Computed values

| Formula | Space group | System | Method | Remark | Result |
|---|---|---|---|---|---|
| Fe5CoNi4 | - | (110)-oriented film, t_film ≈ 8 Å, surface ∥ parent {310}_tet, Mn replacing the outermost Fe | HSE06 | - | calculated E_gap 0.00 eV |
| La3FeC3 (001) | Cmcm | film 13.6 angstroms in thickness | HSE12s | - | net magnetization 0.30 μ_B/atom |
| FeCoAs | P-62m | - | HSE06 | - | DOS near E_F (about ±0.4 eV) 0.239 states/eV per atom; near-E_F spin polarization -5.61 %; max. atomic spin moment m_s 3.095 μ_B |
| MgAg2In (110) | Fm-3m | film 9.4 angstroms in thickness | MS-B86bl | - | work function 4.10 eV |
| Ni2As (111) | Fm-3m | film 6.2 angstroms in thickness | PBEsol+DMFT | - | largest screened d-shell local moment in the paramagnetic phase 0.079 μ_B; highest instantaneous on-site magnetic moment of the d electrons 1.012 μ_B; quasi-particle mass in units of the bare band mass 1.355 |
| CsVSe2 (001) | C2/c | film 5.3 angstroms in thickness | HSE06 | - | conduction band minimum below the vacuum level 3.49 eV |
| FePd3Cu | Cmcm | (100) surface, 7.8 Å film | HISS | - | max. atomic spin moment m_s 3.629 μ_B |
| ordered Ba0.5Ca0.5Ni2Ge | P-6m2 | - | PBEsol | without LO-TO splitting | highest Γ-point phonon frequency 272 cm⁻¹ |
| Co2Al3 | P-3m1 | - | PBEsol | - | DOS near E_F (about ±0.4 eV) 0.740 states/eV per atom |
| Rb10CuAuO4Te2 | I4/mmm | - | SCAN | - | CBM effective mass 1.03 m_0 |
| AgGaSe2O8 | C2/m | neutral Ag-on-Ga antisite, 48-atom cell | r2SCAN | - | calculated max. energy gap near E_F 1.395 eV; calculated energy separation between the highest filled and lowest empty states 0.024 eV |
| ordered Sn0.4Si0.6 | Cm | - | LDA | - | DOS near E_F (about ±0.4 eV) 0.101 states/eV per atom |
| TiPdNi4 | F-43m | point defect Au_Pd, 1 out of 4 | vdW-DF3-opt1 | - | substitution energy E_sub 0.01 eV |
| ordered Hf2In0.5Al0.5N | Amm2 | - | PET-MAD-S 1.6 (machine-learned potential) | - | volume per atom 16.3 Å³/atom |
| Cs2TeI4 | I4/mmm | (101) surface, 6.4 Å film | HISS | doubtful: it includes the strain energy of another functional's geometry | surface energy σ 0.05 J m⁻² |
| Pd4Te | P-421c | (001) surface, 8.6 Å film | rVV10 | doubtful: it includes the strain energy of another functional's geometry | surface energy σ 1.14 J m⁻² |